| Formula | Space group | Case | Method | Remark | Result |
|---|---|---|---|---|---|
| W | Pm-3n | Co migration by the interstitial mechanism | PBEsol on r2SCAN geometries | the same calculation in r2SCAN missed its lab check | E_saddle,max − E_sub 4.65 eV |
| Ru(10-15) with adsorbed CH3C(CH)CHC(C)CH2 | - | - | rev-vdW-DF2 | - | d_min(C–Ru), adsorbate C to surface Ru 2.02 Å; longest C-C bond length in the adsorbate 1.50 Å |
| the reaction CH3OH* → CH3* + OH* on Mo(110) precovered with 7.1 F per nm² | - | 1.12 nm² cell | RPBE//rev-vdW-DF2 | not checked against measurements; the layer rearranges into a higher form than its reference, and a lower one may exist | energy of reaction with all species adsorbed separately -0.78 eV |
| Ta6S | P-1 | r2SCAN structure, axes a < c < b | HSE06 + Boltzmann transport with a constant mean free path | the same calculation in r2SCAN missed its lab check; the mean Hall coefficient's sign depends on the scattering that is assumed | low-field ordinary Hall constant at 295 K, averaged over field directions (positive if hole-like) 3.97 ×10⁻¹⁰ m³/C |
| an isolated pair of neutral H and Ne atoms | - | lowest electronic state found, spin-unrestricted | scalar-relativistic r2SCAN | - | twice the total spin projection (2S_z) at 2 Å 1; twice the total spin projection (2S_z) at 2.2 Å 1; twice the total spin projection (2S_z) at 2.4 Å 1 |
| amorphous InGaZnO4 (cooled at 270 K/ps) | - | O atom (bonded to 1 In and 2 Ga; 3.91 Å from the defect) at interstitial H (charge -1; as H on metal; nearest metals Ga at 1.7 Å, In at 2.0 Å, In at 2.7 Å, Ga at 3.1 Å and Ga at 3.1 Å) | HSE06 on r2SCAN geometries | such values missed their lab check; a learned potential made the glass; usually not the lowest form at this charge | oxygen-17 quadrupolar coupling C_Q 5.91 MHz |
| third transition state in the aqueous cleavage of the Si-N bond of Si(OSiH3)2(OH)-NHSiH3 (a cluster model of silicon oxynitride) by water | - | 3 further explicit waters, in pure water, associative path; at this point: H transfer | B3LYP-D4/C-PCM | - | Si-N bond distance (bond to the leaving group) 1.806 Å; imaginary frequency magnitude 633 cm-1 |
| gaseous IrOBr3⁻ | - | doublet, anion of: tribromooxoiridium | ωB97X-D3(BJ) | - | widest Br–Ir–O angle 139 degrees |
| monoclinic HfO2 | P21/c | Sn–F defect pair (Sn_Hf–F_O), charge +1, on the O site with 3 Hf at 2.04 to 2.14 Å | r2SCAN | such values missed their lab check, which had only other elements; the frozen core may make Hf's shifts 10 to 20% too large | defect-induced change in the 4f binding energy of one hafnium atom 2.6 Å from the center of the defect (initial-state model, relative to the perfect crystal) 0.37 eV; defect-induced change in the 4f binding energy of one hafnium atom 2.7 Å from the center of the defect (initial-state model, relative to the perfect crystal) 0.49 eV |
| gaseous Mo(NtBu)2Cl2 | - | name: bis(tert-butylimido)dichloromolybdenum | binary-encounter-Bethe (BEB) theory on Hartree-Fock orbitals with an ωB97M-V threshold | not checked against measurements; Hartree-Fock's electronic state may differ from DFT's | total electron ionization (EI) cross-section maximum 33.7 Å²; position of the maximum in the electron ionisation cross-section 77 eV |
| Si(111) with a full monolayer of H in on-top sites | - | band of the antisymmetric Hf-N stretch of N bonded to two C and Hf (mixed with the rock of CH3 bonded to C; skeletal bend at N bonded to two C and Hf; one mode per cell) at the reacting site after the step Si-H* + Hf(NEtMe)4 → Si-Hf(NEtMe)3* + HNEtMe, 1.2 nm² cell | r2SCAN+rVV10 | not checked against measurements; this method's intensities are noisy on Si and Ge, and weak ones by twofold or more; the product may have lower forms | infrared intensity per cell for polarization perpendicular to the surface 0.0 km/mol |
| rock salt TiN | Fm-3m | vacancy-assisted diffusion of substitutional Re on Ti sites, path: the lowest for long-range travel | r2SCAN | a rival form or path lies close; not checked against measurements | migration volume ΔVm = ∂Em/∂P 7.4 Å^3; rate of change of the diffusion barrier with equibiaxial tensile strain in the (001) plane, lowest value over orientations -383 meV/%; highest slope of migration energy vs. tensile biaxial strain in the (001) plane among hop orientations -131 meV/%; min. dE_m/dε over orientations (uniaxial stress ∥ [100], tensile ε > 0) -157 meV/%; max. dE_m/dε over orientations (uniaxial stress ∥ [100], tensile ε > 0) 49 meV/% |
| non-crystalline In-Zn oxide of metal composition In:Zn = 1:2 | - | O atom (of those within 4 Å) whose 1s level changes most at interstitial H (charge -1) | LAK on r2SCAN geometries | such values missed their lab check; a learned potential made the glass; some sites may ionize in a larger cell; some sites aren't minima in HSE06; some sites include a lasting rearrangement of the glass; most sites probably have a lower form | ¹⁷O C_Q magnitude (mean of 8 sites) 2.54 MHz; lowest absolute value of C_Q(¹⁷O) across 8 sites 1.05 MHz; max abs(C_Q) of ¹⁷O over 8 sites 4.54 MHz; 1σ dispersion in the magnitude of C_Q (e²qQ/h) for ¹⁷O over 8 sites 1.06 MHz |
| β-Si3N4(0001) with 6.0 OH and 6.0 NH per nm² | - | etch step (*N)2SiF2 + HF(g) + NH3(g) → (*N)SiF3 + *NH + NH3(g) (HF breaking the Si-N back bond, with NH3 as the proton's relay; once the site has reacted with 1 HF; the site also has a dative bond to *NH2), 1.50 nm² cell | r2SCAN+rVV10 | the surface is metastable, as it has a lower form | ZPE contribution to the overall reaction energy (reactants and products both separated) 0.13 eV |
| amorphous SiO2 with 2.1 OSiMe3 and 2.1 OH per nm² | - | band of the antisymmetric C-H stretch of CH3 bonded to Si (18 modes per cell), 1.5 nm² cell | rev-vdW-DF2 | not checked against measurements; one small patch, and a learned potential made the glass | infrared intensity per cell for polarization perpendicular to the surface 25 km/mol |
| Pca2₁ Hf0.5Zr0.5O2 with 6.25% Al on cation sites, compensated by vacancies on 1.56% of O sites | - | clamped to the polar phase's (111) plane at 0% biaxial strain, in its own lowest orientation, one quasi-random Hf15Zr15Al2O63 cell | HSE06 on r2SCAN+rVV10 geometries | not checked against measurements | energy relative to the polar orthorhombic Pca2_1 film 0.0 meV per formula unit |
| Re2Al | I4/mmm | 0.2 at.% excess Re | RPBE + dilute-defect thermodynamics | the same calculation in r2SCAN missed its lab check on diffusion in compounds; the path's top is no true saddle, so the barrier is a little low | Q_eff (Re vacancy, ∥ c, 300 °C), formation plus migration 6.38 eV |
| β-Ga2O3 | - | Bi atom occupying a Ga lattice site (Bi_Ga), in its lowest form at each charge | DD-r2SCAN | not checked against measurements | P_min (q = 0), lowest principal value of the elastic dipole tensor Pij (P > 0 for expansion) 18.7 eV; second-largest principal component of the elastic dipole tensor for charge state 0 (positive if the defect expands the lattice) 19.3 eV; elastic dipole tensor, max. principal value (q = 0, > 0 for expansion) 24.2 eV |
| atomic N adsorbed on amorphous Al2O3 with 7.2 F per nm² | - | coverage 0.90 per nm² | r2SCAN+rVV10 | not checked against measurements; one small patch, and a learned potential made the glass; the surface is metastable, as it has a lower form; a bond of the surface opens | adsorption energy E_ads (negative = exothermic) -1.87 eV; adsorption energy referenced to half a gas-phase N2 molecule 2.93 eV |
| Ir(acac)3 adsorbed on bare Ir(111) | - | coverage 0.63 per nm², intact | r2SCAN+rVV10 | - | surface preparation energy (distortion to the adsorption geometry) 0.70 eV; ΔE_def of the adsorbate 6.86 eV; adsorbate-surface interaction energy E_int at the adsorbed geometry -10.19 eV; nonlocal dispersion contribution to the adsorption energy -1.87 eV |
| interstitial O in amorphous In-Zn oxide (In:Zn = 1:3) | - | at a site where it rests at charge 0 as a peroxide ion, with O bonded to Zn at 1.94 Å, In at 2.17 Å, and O bonded to Zn at 1.98 Å, In at 2.24 Å, In at 2.63 Å | r2SCAN | a learned potential made the glass; not checked against measurements, and a related check on crystals missed; a single hole may be bound too weakly; one site in one model; includes a lasting rearrangement of the glass | E_CBM - E(-/2-) 0.82 eV; E(-/2-) - E_VBM 0.19 eV |
| surface dissociation step SiH2CH3* + * → SiHCH3* + H* on Co/Si-terminated CoSi2(110) | - | - | r2SCAN+rVV10//rev-vdW-DF2 | the same calculation in rev-vdW-DF2 missed its lab check | activation barrier relative to the adsorbed reactant 0.20 eV |
| bare Cu(111) substrate | - | ordered monolayer of the phosphonic acid C18H39O3P (R-PO(OH)2 → RPO3* + H2, R = octadecyl), 4.55 molecules per nm², 1 per cell | r2SCAN+rVV10 on rev-vdW-DF2 geometries | not checked against measurements | average reaction energy per adsorbate (uncoated surface and gas as reference, negative = favourable) -2.41 eV; work function Φ of the uncoated substrate 4.96 eV |
| gas-phase dissociative ionization e⁻ + HNEtMe → CH2NHMe⁺ + CH3 + 2 e⁻ | - | parent molecule: ethylmethylamine | B2GP-PLYP-D3(BJ)//ωB97X-D3(BJ) | this method's mean absolute error is over its lab check's limit | thermochemical threshold at 0 K 9.13 eV |